Computed values

crystal; space group; method; relative change in magnetic moment per unit volumetric strain, (dM/M)/(dV/V); modulus of hydrostatic compression [GPa]
Co5Ni; Amm2, #38; r2SCAN; 0.59; 224